First-principles data

[DD-RSH-CAM] rhombohedral lithium calcium magnesium iodide (Li2CaMgI6) [#146]: theoretical E_gap = 5.23 eV
[HSE06+D3] orthorhombic C2Cl4N3P [#63]: theoretical E_gap = 4.95 eV
[mBEEF] orthorhombic intermetallic VPdPt [#59]: density of states N(E) averaged over approximately EF ± 0.4 eV = 0.724 states/eV per atom
[LDA] rhombohedral LaNiO3 (remark: doubtful: the average over energy may be far from the value at the Fermi level itself, and can even change the other way): density of states N(E) averaged over approximately EF ± 0.2 eV = 0.421 states/eV per atom
[MACE-MPA-0 (machine-learned potential)] trigonal chromium ruthenium molybdenum nitride (CrRu2MoN4) [#156]: formation energy per atom = 0.07 eV atom⁻¹
[HSE03] cubic perovskite KMgCl3: theoretical Eg (direct) = 5.994 eV
[r²SCAN] tetragonal intermetallic Hg5Cu3 [#123]: formation energy per atom = 0.20 eV atom⁻¹
[r²SCAN] RbMoBr6 [R-3m]: V/N = 33.3 Å^3/atom
[r²SCAN] Co2Pt4Ni3 [C2/m]: density of states N(E) averaged over approximately EF ± 0.2 eV = 0.767 states/eV per atom, spin polarisation near the Fermi level = -60.19 %, largest atomic spin magnetic moment = 2.110 μB
[PET-OMat-S (machine-learned potential)] cubic intermetallic NbRh2 [#227]: V/N = 15.7 Å^3/atom
[HSE06] Ca2PdAu3Al2 [P3m1]: formation energy per atom = -0.71 eV atom⁻¹
[TASK] trigonal HgZn5S5Se [#156], -2.4% uniaxial strain along [0001]: median optical excitation energy = 7.521 eV
[MACE-MPA-0 (machine-learned potential)] MgHfTiO5 [Cmc21], +2.4% biaxial strain in the (001) plane: E_strain = 13.65 meV atom⁻¹, mean in-plane stress σ∥ (positive = tensile) = 6.953 GPa
[rev-vdW-DF2] monoclinic Ti2Re2S7Te [#6]: density of states N(E) averaged over approximately EF ± 0.4 eV = 0.318 states/eV per atom
[MS0] trigonal intermetallic Co2AlPb2 [#164]: density of states N(E) averaged over approximately EF ± 0.2 eV = 0.689 states/eV per atom
[PET-MAD-S 1.6+D3(BJ) (machine-learned potential)] C4Br2F6Te [C2/c], at 1.5 GPa: V/N = 16.4 Å^3/atom